r2SCAN+U run on rhombohedral CaMnO2 (R-3m) finished: volume = 12 Å³ per atom
r2SCAN run on tetragonal CsCaCuC4 (I-4m2) finished: net moment = 0.0 μB per atom
r2SCAN run on LaPt2 (I41/amd) finished: energy of formation = -1.1 eV per atom
HSE06 run on MgBe2As2 (P-3m1) finished: computed least direct gap = 3.15 eV
r2SCAN+rVV10 run on orthorhombic K2TiO3 (Cmcm) finished: net moment = 0.0 μB per atom
r2SCAN run on rhombohedral LuB3O6 (R3) finished: density = 6.36 g/cm³, cohesive energy = 6.83 eV/atom
r2SCAN run on orthorhombic Ni(OH)2 (Pmn2_1) finished: energy of formation = -1.1 eV per atom [measured: Ni(OH)2 (P-3m1): formation enthalpy = -1.098 eV/atom (298 K)]
r2SCAN+rVV10 run on rhombohedral Hf2Sn3Ta2O12 (R3m) finished: net moment = 0.0 μB per atom
PBE run on tetragonal Gd2MgPd2 (P4/mbm) finished: energy of formation = -0.8 eV per atom
PBEsol run on Ni2BeSi (P21) finished: volume = 10 Å³ per atom
r2SCAN run on triclinic Cu5Ni2O7 (P-1) finished: net moment = 0.0 μB per atom
r2SCAN+rVV10 run on Cs3Zr2Cl9 (R-3m) finished: density = 3.59 g/cm³, energy above competing phases = 33 meV/atom, cohesive energy = 4.15 eV/atom
HSE06 run on Na4Mg(SCN)6 (P-31c) finished: computed least direct gap = 5.46 eV
r2SCAN run on rhombohedral CaIn2N2 (R-3m) finished: energy of formation = -0.5 eV per atom
r2SCAN run on cubic HfV2Sn (Fm-3m) finished: volume = 18 Å³ per atom
QSGW run on tetragonal KAuF4 (I4/mcm) finished: least direct gap by QSGW = 8.66 eV
PBE run on Ta4Rh5Si3 (Pm), no spin finished: density = 12.12 g/cm³, cohesive energy = 6.89 eV/atom, states at Fermi level = 0.62 per eV per atom
r2SCAN run on monoclinic SrFe2S3 (Pm) finished: computed least direct gap = 1.19 eV
PBEsol, from the elastic constants run on monoclinic KVMoO6 (Cm) finished: longitudinal sound speed of a polycrystal = 4.46 km/s, shear sound speed of a polycrystal = 2.47 km/s, Debye temperature from the elastic constants = 312 K
PBE run on hexagonal Li5HS2 (P6_3/mmc) finished: volume = 15 Å³ per atom
r2SCAN run on tetragonal Cu2ZnWO5 (P4/n) finished: net moment = 0.0 μB per atom
r2SCAN run on hexagonal Lu6VSb2 (P-62m) finished: net moment = 0.0 μB per atom
r2SCAN+rVV10 run on 3R-NbS2 (R3m) finished: spin polarisation of a current along its best direction = 0.0 %, largest altermagnetic splitting = 0.00 eV, mean altermagnetic splitting = 0.000 eV
r2SCAN run on rhombohedral KN3 (R-3m) finished: density = 1.65 g/cm³, energy above competing phases = 23 meV/atom, cohesive energy = 3.97 eV/atom [measured: KN3 (I4/mcm): density = 2.038 g/cm³]